Calculations on SiGe (P6_3mc, No. 186) (-1.5% (11-20) biaxial strain) with SCAN yield an energy relative to the unstrained cell of 5.854 meV/atom and a mean in-plane stress, positive in tension of -3.154 GPa.

With SevenNet-0 (machine-learned potential), we obtain for Co3Ni4Fe intermetallic (P2/m, No. 10) (remark: without LO-TO splitting) a highest zone-center phonon of 287 cm⁻¹.

With DFT-LDA, we obtain for ScB2N3 (P3m1, No. 156) (remark: doubtful: it includes the strain energy of another functional's geometry) a formation energy of -0.98 eV per atom.

With DFT (PBE), we obtain for AuCuV2Se4 (P-6m2) (at 10 GPa) a volume of 17.2 Å³ per atom.